DFT results

| Compound | Symmetry | Case | Method | Remark | Ionization potential (IP) [eV] |
|---|---|---|---|---|---|
| monoclinic Zr2MnIn2S6(010) surface | C2/m | 10.9-Å-thick slab | HSE06 | not the ground state | 5.64 |
| monoclinic SnZnAsSb(010) surface | Cc | 8.6-Å-thick slab | PBEsol | - | 4.71 |
| monoclinic W2SeTe3 | P2/m | sheet, thickness of 4 layers | r2SCAN+rVV10 | - | 4.64 |
| Li3NbO4 | I4/mmm | (100) surface, 10.2 Å film | PBEsol | - | 6.19 |
| tetragonal Al2SiSe(110) surface | I-42d | 10.1-Å-thick slab | r2SCAN | - | 5.31 |
| orthorhombic TeSe(001) surface | P212121 | 5.6-Å-thick slab | r2SCAN | - | 4.74 |
| Ga2Cs2As2O | - | (110) film, ~8 Å thick, indexed on the ordered crystal's axes, outermost Cs replaced by K | r2SCAN | - | 3.54 |
| tetragonal AuFrI2Cl(100) surface | I4/mmm | 16.2-Å-thick slab | HSE06 | - | 6.47 |
| corundum-type gallium sesquioxide(11-20) surface | - | 5.0-Å-thick slab | r2SCAN+rVV10 | - | 7.21 |
| orthorhombic Ga2InAs2Sb(100) surface | Imm2 | 6.3-Å-thick slab | HSE06 | - | 5.14 |
| monoclinic AlInSe2(001) surface | C2/c | 9.8-Å-thick slab | LDA | - | 5.20 |
| rhombohedral BiSr2I(11-20) surface | R-3m | 9.7-Å-thick slab | HSE06 | - | 3.93 |
| double perovskite NiMnSc2O6(010) surface | - | 10.7-Å-thick slab | HISS | not the ground state | 7.52 |
| CaTl2Br4 | C2/m | (100) surface, 6.1 Å film | r2SCAN | - | 6.56 |
| tetragonal ZnMgTe2(110) surface | I-42d | 15.5-Å-thick slab | PBEsol+D3(BJ) | - | 5.51 |
| monoclinic IrTaO4(100) surface | C2/m | 5.9-Å-thick slab | r2SCAN | - | 6.67 |